Ba2PdH4 (Pnma, No. 62) / r²SCAN shifted to the HSE06 gap / index of refraction for a-polarized light (589 nm): 2.82 / n (E ∥ b, λ = 589 nm): 2.94 / refractive index for 589 nm light polarised parallel to the c-axis: 2.77
NaLiTeS3 (P2_1/m, No. 11) / r²SCAN shifted to the HSE06 gap / n(589 nm) at 11° from the a axis: 3.15 / refractive index at 22° from [001] at a wavelength of 589 nm: 3.25 / n (E ∥ b, λ = 589 nm): 4.13
PtSiSb (Pbca) / r²SCAN shifted to the HSE06 gap / index of refraction for a-polarized light (589 nm): 4.82 / n (E ∥ b, λ = 589 nm): 5.02 / refractive index for 589 nm light polarised parallel to the c-axis: 5.98
CsBe2SbCl8 (R-3) / r²SCAN shifted to the HSE06 gap+SOC / RI at 589 nm (polarization ⊥ c): 1.98 / refractive index for 589 nm light polarised parallel to the c-axis: 2.00